We ran r2SCAN+D3(BJ) on a sheet of ZrSnSe4 in Cmc21 (3 layers) and found that its average electron effective mass is 0.53 m₀.

When YInN2 in Pmmm is calculated with EV93, the average electron effective mass is 0.17 m₀.

We ran HSE06+D3(BJ) on a free-standing 2D crystal of Te2Se in P6_3mc (1 ML) and found that its average electron effective mass is 0.11 m₀.

We ran DFT-LDA on a free-standing 2D crystal of PdP2S6 in C2 (1 ML) and found that its average electron effective mass is 0.84 m₀.

When YScAlN3 in Cm is calculated with r²SCAN, the average electron effective mass is 0.35 m₀.

We ran GGA-PBEsol on Na2AgAsS4 in I-4 and found that its average electron effective mass is 0.33 m₀.

We ran TASK on BaCaCdAs2 in Cmc2_1 and found that its average electron effective mass is 0.36 m₀.

When ZnVO3 in P-1 is calculated with GGA-PBEsol (remark: doubtful: the gap is so narrow that the bands may be inverted), the average electron effective mass is 4.40 m₀.

We ran GGA-PBEsol on Zr6N6TeS2 in P-31m (remark: doubtful: the gap is so narrow that the bands may be inverted) and found that its average electron effective mass is 0.41 m₀.

When Na2RaSnSe4 in I-42m is calculated with GGA-PBEsol, the average electron effective mass is 0.22 m₀.

We ran r²SCAN on Pb2CdSe3 in P-3m1 and found that its average electron effective mass is 0.23 m₀.

When SrLaCuTe3 in P2_1/m is calculated with GGA-PBEsol, the average electron effective mass is 0.51 m₀.

We ran GGA-PBEsol on Hf4IrRh3As4 in P-43m (remark: doubtful: the gap is so narrow that the bands may be inverted) and found that its average electron effective mass is 0.11 m₀.

When a free-standing 2D crystal of Nb2Mo2O11 in R-3m (2 ML) is calculated with mTASK, the average electron effective mass is 0.57 m₀.

We ran r2SCAN+rVV10 on PbVAsO6 in P312 (remark: doubtful) and found that its average electron effective mass is 1.40 m₀.

When K2PdTe2 in Immm is calculated with DFT-LDA (remark: doubtful: the gap is so narrow that the bands may be inverted), the average electron effective mass is 0.34 m₀.